PBEsol gives Zn diffusion along the Σ9 (221)[1-10] symmetric tilt grain boundary in fcc Cu (remark: the same calculation in r2SCAN missed its lab check) a migration barrier of the pair of substitutional Zn and a vacancy on Cu sites (along [1-10]) of 0.48 eV, a migration barrier of the pair of substitutional Zn and a vacancy on Cu sites (along [11-4]) of 0.48 eV, a migration barrier of the Zn interstitial or interstitialcy (along [1-10]) of 0.34 eV and a migration barrier of the Zn interstitial or interstitialcy (along [11-4]) of 0.49 eV.